Calculated properties

At the dielectric-dependent PBE0 level, amorphous Al0.6Sc0.4O1.5 on GaN (remark: a learned potential made the glass) shows a calculated Eg (insulator) of 6.52 eV.
According to dielectric-dependent PBE0, the GaN/a-Zn₀.₆Ba₀.₄O interface (remark: a learned potential made the glass) has a calculated Eg (insulator) of 4.00 eV.
At the dielectric-dependent PBE0 level, amorphous HfO2 on 4H-SiC (remark: a learned potential made the glass) shows a calculated Eg (insulator) of 6.24 eV.
At the dielectric-dependent PBE0 level, the 4H-SiC/a-BYO₃ interface (remark: a learned potential made the glass) shows a calculated Eg (insulator) of 7.20 eV.
At the dielectric-dependent PBE0 level, the 4H-SiC/a-Ti₀.₅Zr₀.₅O₁.₄₅N₀.₃₆ interface (remark: a learned potential made the glass) shows a calculated Eg (insulator) of 3.82 eV.
According to dielectric-dependent PBE0, the GaN/a-P₀.₇Mg₀.₃O₂.₀₅ interface (remark: a learned potential made the glass) has a calculated Eg (insulator) of 9.38 eV.
According to dielectric-dependent PBE0, the GaN/a-P₀.₉Al₀.₁O₂.₄ interface (remark: a learned potential made the glass) has a calculated Eg (insulator) of 9.35 eV.
At the dielectric-dependent PBE0 level, the 4H-SiC/a-Hf₀.₅Ta₀.₅O₁.₉₃N₀.₂₁ interface (remark: a learned potential made the glass) shows a calculated Eg (insulator) of 4.91 eV.
According to dielectric-dependent PBE0, the GaN/a-Si₀.₇Er₀.₃O₁.₅₉N₀.₁₈ interface (remark: a learned potential made the glass; 4f levels left out) has a calculated Eg (insulator) of 7.34 eV.
According to dielectric-dependent PBE0, the 4H-SiC/a-Y₂Zr₂O₇ interface (remark: a learned potential made the glass) has a calculated Eg (insulator) of 5.72 eV.
According to dielectric-dependent PBE0, the GaN/a-B₀.₇Y₀.₃O₁.₅ interface (remark: a learned potential made the glass) has a calculated Eg (insulator) of 8.10 eV.
At the dielectric-dependent PBE0 level, the 4H-SiC/a-Ta₂Ti₂O₉ interface (remark: a learned potential made the glass) shows a calculated Eg (insulator) of 5.15 eV.
According to dielectric-dependent PBE0, the 4H-SiC/a-Er₀.₅Ta₀.₅O₁.₇₁N₀.₁₉ interface (remark: a learned potential made the glass; 4f levels left out) has a calculated Eg (insulator) of 5.03 eV.
According to dielectric-dependent PBE0, amorphous Hf0.9Sr0.1O1.9 on 4H-SiC (remark: a learned potential made the glass) has a calculated Eg (insulator) of 6.13 eV.
At the dielectric-dependent PBE0 level, the 4H-SiC/a-Zr₀.₈Sc₀.₂O₁.₉ interface (remark: a learned potential made the glass) shows a calculated Eg (insulator) of 5.72 eV.
At the dielectric-dependent PBE0 level, amorphous Ta0.7Al0.3O2.2 on 4H-SiC (remark: a learned potential made the glass) shows a calculated Eg (insulator) of 6.09 eV.